First-principles data

MACE-MPA-0+D3(BJ) (machine-learned potential) predicts that C18H12N2S2 (C2) has an E_f of -0.03 eV per atom.

r2SCAN predicts that Al2 Ba1 O6 Ti1 (#155) has an E_f of -2.94 eV per atom.

PET-OMAD-S (machine-learned potential) predicts that Ba1 In4 P2 (#12) has an E_f of -0.27 eV per atom.

r2SCAN predicts that As2 Zn1 (#33) has an E_f of -0.22 eV per atom. Measurements on As2 Zn1 (P21/c) find a formation enthalpy of -41.8 kJ/mol (single crystal, 298.15 K).